Calculated properties

Formula	Space group	Functional	Result	measured
scandium zirconium oxide Sc₂ZrO₅	C2/c, #15	r2SCAN meta-GGA	density 4.59 g/cm³; energy above competing phases 58 meV/atom; cohesive energy 7.25 eV/atom	-
OsSbSe	P2₁, #4	G0W0 with spin-orbit coupling	calculated band gap 1.25 eV	-
čejkaite (Na₄UO₂(CO₃)₃)	Cc, #9	HSE06 hybrid DFT	calculated band gap 4.41 eV	-
palladium selenide Pd₇Se₂	P2₁/c, #14	r2SCAN meta-GGA	net magnetic moment 0.00 μB per atom	-
rutile CrO₂	-	the relaxation of a second structure type (r2SCAN)	calculated change of the functional's gap to the fluorite form 0.67 eV; change of volume to the fluorite form -9.7 %	-
YVNi intermetallic	P4̄m2, #115	r2SCAN meta-GGA	calculated band gap 0.00 eV	-
Zn3Sb2	Cmc21	the learned potential PET-MAD, at its own relaxed structure and not DFT's	volume in a learned potential, at its own relaxed structure 24.74 Å³ per atom; formation energy in a learned potential, at its own relaxed structures -0.027 eV per atom; energy above rivals in a learned potential, at its own relaxed structures 40 meV per atom	Zn3Sb2 (phase not stated): formation enthalpy = -30.5 kJ/mol (298 K)
calcium nickel hydride Ca₇Ni₂₀H₂₃	I4/mmm, #139	DFT (PBEsol)	formation energy -0.35 eV per atom	-
zirconium tin selenide ZrSn₂Se₆	P2₁/m, #11	r2SCAN+rVV10	calculated least direct gap 0.61 eV	-
Fe2HfSe4	C2/m	r2SCAN+rVV10	volume 19.9 Å³ per atom	-
ThCuAsSe	P21/c	HSE06 hybrid DFT	calculated band gap 0.95 eV	-
Ru3P4	C2/m	r2SCAN+rVV10	formation energy -0.62 eV per atom	-
Ca2OCl2	R-3m	r2SCAN+rVV10	volume 20.8 Å³ per atom	-
BiHg₃Se₄Br	P6₃mc, #186	r2SCAN+rVV10	density 7.88 g/cm³; energy above competing phases 34 meV/atom; cohesive energy 2.24 eV/atom	-
yttrium cobalt titanium nitride Y₂CoTi₂N₅	C2/m, #12	r2SCAN meta-GGA	calculated band gap 0.00 eV	-
AlBSF4	Fmm2	r2SCAN+rVV10	volume 14.4 Å³ per atom	-